DFT results

Compound; Symmetry; System; Functional; Remark; Result
alpha-BeO; -; Be monovacancy, N↑ − N↓ equivalent to 1 μB at q = -1 and 0 μB at q = -2; r²SCAN; such energies were too low in their lab check; "E_em^vert (e⁻ capture, initial q = -1) 6.02 eV; vertical optical ionization energy, electron to the conduction band, initial charge state -2 7.36 eV; vertical luminescence energy for valence-band hole capture, initial defect charge -2 1.20 eV; vertical valence-band-to-defect transition energy, initial charge -1 2.54 eV"
rutile TiO2; -; Ga replacing Ti, N↑ − N↓ equivalent to 1 μB at q = 0 and 0 μB at q = -1; HSE; "depends on the cell's size; such energies were too low in their lab check"; E_em^vert (e⁻ capture, initial q = 0) 1.68 eV
wurtzite GaN; -; As-vacancy pair (As(N)–V(N)), M_tot = 0 μ_B at q = +1, M_tot = 1 μ_B at q = 0, metastable state at q = +1; HISS; such values missed their lab check; "E_em^vert (e⁻ capture, initial q = +1) 0.12 eV; vertical optical ionization energy, electron to the conduction band, initial charge state 0 1.81 eV; vertical luminescence energy for valence-band hole capture, initial defect charge 0 2.25 eV; vertical valence-band-to-defect transition energy, initial charge +1 3.94 eV"
HfZrO4; Pc; Si replacing Hf, M_tot = 0 μ_B at q = 0, M_tot = 1 μ_B at q = -1, metastable state at q = 0; r²SCAN; "the host also self-traps holes; such energies were too low in their lab check"; vertical luminescence energy for valence-band hole capture, initial defect charge -1 2.08 eV
monoclinic ZrO2; P21/c; Cd on Zr's site, net spin 2 μB at charge +2 and 1 μB at charge +1; DD-r2SCAN; "the same atoms are lower as another defect; such values missed their lab check"; E_em^vert (e⁻ capture, initial q = +2) 3.98 eV
wurtzite AlN; P63mc; Sb on N's site, net spin 1 μB at charge +1 and 0 μB at charge 0; HSE; such energies were too low in their lab check; "E_em^vert (e⁻ capture, initial q = +1) 2.85 eV; vertical optical ionization energy, electron to the conduction band, initial charge state 0 4.33 eV; vertical luminescence energy for valence-band hole capture, initial defect charge 0 1.26 eV; vertical valence-band-to-defect transition energy, initial charge +1 2.74 eV"
rutile GeO2; -; Hg replacing Ge, N↑ − N↓ equivalent to 1 μB at q = +1 and 2 μB at q = 0; r²SCAN; "one charge would lose its carrier to a band; such energies were too low in their lab check"; "E_em^vert (e⁻ capture, initial q = +1) 1.80 eV; vertical valence-band-to-defect transition energy, initial charge +1 0.70 eV"
monoclinic HfO2; -; Mg-vacancy pair (Mg(Hf)–V(O)), 3-fold Hf-coordinated O site, mean distance 2.08 Å, total magnetic moment 0 μB for q = +2 and 1 μB for q = +1; r²SCAN; "one charge is never the lowest (negative U); such energies were too low in their lab check"; E_em^vert (e⁻ capture, initial q = +2) 0.61 eV
sapphire (Al2O3); -; Ag replacing Al, N↑ − N↓ equivalent to 1 μB at q = +1 and 2 μB at q = 0; HISS; such values missed their lab check; "E_em^vert (e⁻ capture, initial q = +1) 6.49 eV; vertical optical ionization energy, electron to the conduction band, initial charge state 0 8.91 eV; vertical luminescence energy for valence-band hole capture, initial defect charge 0 0.54 eV; vertical valence-band-to-defect transition energy, initial charge +1 2.95 eV"
diamond cubic Si; Fd-3m; Au-S pair (Au(Si)–S(Si)), N↑ − N↓ equivalent to 2 μB at q = +1 and 1 μB at q = 0; HISS; "the spin is unsure; such values missed their lab check"; "E_em^vert (e⁻ capture, initial q = +1) 0.56 eV; vertical optical ionization energy, electron to the conduction band, initial charge state 0 0.91 eV; vertical luminescence energy for valence-band hole capture, initial defect charge 0 0.51 eV; vertical valence-band-to-defect transition energy, initial charge +1 0.86 eV"
monoclinic Ga2O3; -; F-vacancy pair (F(O)–V(Ga)), with the Ga site 4-coordinated by O (⟨d⟩ = 1.84 Å) and the O site 3-coordinated by Ga (⟨d⟩ = 1.91 Å), net spin moment 1 μ_B at q = -1, 0 μ_B at q = -2, q = -1 metastable; HSE; such energies were too low in their lab check; "E_em^vert (e⁻ capture, initial q = -1) 1.32 eV; vertical optical ionization energy, electron to the conduction band, initial charge state -2 3.76 eV"
alpha-quartz SiO2; -; Mg-P pair (Mg(Si)–P(Si)), N↑ − N↓ equivalent to 1 μB at q = +2 and 0 μB at q = +1; HISS; "it has rearranged away from the named sites; such values missed their lab check"; "E_em^vert (e⁻ capture, initial q = +2) 5.91 eV; vertical valence-band-to-defect transition energy, initial charge +2 3.06 eV"
bixbyite Y2O3; -; Sb replacing Y, 6-fold O-coordinated Y site, mean distance 2.28 Å, total magnetic moment 0 μB for q = -2 and 1 μB for q = -3; DD-r2SCAN; "a lower electronic state was found; it has rearranged away from the named sites; one charge is never the lowest (negative U); the host also self-traps holes; such values missed their lab check"; vertical luminescence energy for valence-band hole capture, initial defect charge -3 4.07 eV
zinc blende GaAs; F-43m; Si-vacancy pair (Si(As)–V(As)), N↑ − N↓ equivalent to 0 μB at q = +2 and 1 μB at q = +1; r²SCAN; "one charge is never the lowest (negative U); such energies were too low in their lab check"; "E_em^vert (e⁻ capture, initial q = +2) 0.45 eV; vertical valence-band-to-defect transition energy, initial charge +2 0.51 eV"
MgO; Fm-3m; Fe on Mg's site, net spin 4 μB at charge +2 and 5 μB at charge +1; HSE; such energies were too low in their lab check; "E_em^vert (e⁻ capture, initial q = +2) 4.82 eV; vertical valence-band-to-defect transition energy, initial charge +2 1.72 eV"
InGaZnO4; P2/m; Sn-vacancy pair (Sn(In)–V(Zn)), ordered cation arrangement, at the In site with 6 O nearest neighbours, mean distance 2.19 Å, net magnetization 1 μB in charge state 0 and 0 μB in charge state -1; HSE; "one charge is never the lowest (negative U); such energies were too low in their lab check"; "E_em^vert (e⁻ capture, initial q = 0) 0.74 eV; vertical optical ionization energy, electron to the conduction band, initial charge state -1 2.99 eV; vertical valence-band-to-defect transition energy, initial charge 0 2.28 eV"
wurtzite ZnO; P63mc; C replacing O, N↑ − N↓ equivalent to 3 μB at q = +1 and 2 μB at q = 0; HSE; "one charge is never the lowest (negative U); such energies were too low in their lab check"; "E_em^vert (e⁻ capture, initial q = +1) 0.41 eV; vertical optical ionization energy, electron to the conduction band, initial charge state 0 1.99 eV; vertical luminescence energy for valence-band hole capture, initial defect charge 0 0.55 eV; vertical valence-band-to-defect transition energy, initial charge +1 2.14 eV"
zinc blende CdTe; -; Tc replacing Cd, N↑ − N↓ equivalent to 4 μB at q = +1 and 5 μB at q = 0; HSE; "the spin is unsure; such energies were too low in their lab check"; "E_em^vert (e⁻ capture, initial q = +1) 1.00 eV; vertical valence-band-to-defect transition energy, initial charge +1 0.51 eV"
3C-GaP; -; native Ga interstitial, N↑ − N↓ equivalent to 0 μB at q = +3 and 1 μB at q = +2; HSE; such energies were too low in their lab check; "E_em^vert (e⁻ capture, initial q = +3) 1.85 eV; vertical optical ionization energy, electron to the conduction band, initial charge state +2 2.13 eV; vertical luminescence energy for valence-band hole capture, initial defect charge +2 0.13 eV; vertical valence-band-to-defect transition energy, initial charge +3 0.40 eV"
C; Fd-3m; vacancy of C next to interstitial H, net spin 0 μB at charge +1 and 1 μB at charge 0; HISS; "may be a broken-symmetry spin state; such values missed their lab check"; "E_em^vert (e⁻ capture, initial q = +1) 5.32 eV; vertical optical ionization energy, electron to the conduction band, initial charge state 0 5.69 eV; vertical luminescence energy for valence-band hole capture, initial defect charge 0 0.33 eV; vertical valence-band-to-defect transition energy, initial charge +1 0.70 eV"
4H-SiC; -; As-Sc pair (As(Si)–Sc(Si)), Si(h) and Si(k) sites, total magnetization 1 μ_B (q = +1) and 0 μ_B (q = 0); r²SCAN; "one charge would lose its carrier to a band; such energies were too low in their lab check"; "E_em^vert (e⁻ capture, initial q = +1) 2.32 eV; vertical valence-band-to-defect transition energy, initial charge +1 0.29 eV"
tetragonal SrTiO3; -; Ru replacing Ti, N↑ − N↓ equivalent to 3 μB at q = +1 and 2 μB at q = 0; DD-r2SCAN; "depends on the cell's size; may include a distortion of the host itself; such values missed their lab check"; "E_em^vert (e⁻ capture, initial q = +1) 0.70 eV; vertical optical ionization energy, electron to the conduction band, initial charge state 0 2.48 eV; vertical luminescence energy for valence-band hole capture, initial defect charge 0 1.27 eV; vertical valence-band-to-defect transition energy, initial charge +1 3.05 eV"
rhombohedral LaAlO3; R-3c; Ni on Al's site, net spin 1 μB at charge 0 and 2 μB at charge -1; r²SCAN; such energies were too low in their lab check; "E_em^vert (e⁻ capture, initial q = 0) 1.99 eV; vertical optical ionization energy, electron to the conduction band, initial charge state -1 4.09 eV; vertical luminescence energy for valence-band hole capture, initial defect charge -1 0.29 eV; vertical valence-band-to-defect transition energy, initial charge 0 2.40 eV"
rutile SnO2; P42/mnm; Tc replacing Sn, N↑ − N↓ equivalent to 2 μB at q = +1 and 3 μB at q = 0; HISS; such values missed their lab check; "E_em^vert (e⁻ capture, initial q = +1) 1.34 eV; vertical optical ionization energy, electron to the conduction band, initial charge state 0 3.29 eV; vertical luminescence energy for valence-band hole capture, initial defect charge 0 0.76 eV; vertical valence-band-to-defect transition energy, initial charge +1 2.71 eV"